germanium diselenide (space group Fdd2), vanadium-on-germanium substitution by the study of a defect (r2SCAN+rVV10, against HSE06's band edges) → defect's formation energy in mid-gap, under the growth that favours it 0.97 eV, defect's formation energy in mid-gap on its cheapest site, under the growth that favours it 0.97 eV
Sr8As5Te (space group I-4), (101) surface plane by r2SCAN+rVV10 → surface energy 0.78 J/m2
Fe3Pt4 (space group I4/mmm) by DFT (r2SCAN) → shear modulus 69 GPa, Young's modulus 188 GPa
magnesium metastannate (space group R32) by DFT (r2SCAN) → calculated band gap 3.09 eV; vs lab value: MgSnO3 (phase not stated): optical gap 3.38 eV (film, direct allowed, spray-deposited from 1:1 Mg:Sn solution, annealed at 500 C, Tauc plot)
ErNaP2S6 (space group P-1), (011) surface plane by the study of adsorption in HSE06+D4 (starting from r2SCAN+rVV10's structures) → adsorption energy of CO by HSE06+D4 -0.55 eV
RhZr6Te2 (space group P-62m) by DFT (r2SCAN) → net moment 0.00 μB/atom
Zr2SeS2 (space group Fddd) by r2SCAN+rVV10 → net moment 0.00 μB/atom
Ca3C3Cl2 (space group Cmcm) by DFT (r2SCAN) → shear modulus 27 GPa, Young's modulus 71 GPa
Ba2SeO5 (space group I4mm) by r2SCAN+rVV10 → density 5.35 g/cm³, energy above competing phases 39 meV/atom, cohesive energy 4.80 eV/atom
Sc5O7 (space group C2/m) by DFT (r2SCAN) → energy of formation -3.68 eV/atom
In4IrMg (space group I4/mcm) by DFT (r2SCAN) → bulk modulus 78 GPa
InNi8B15O32 (space group P1) by r2SCAN+U → shear modulus 102 GPa, Young's modulus 260 GPa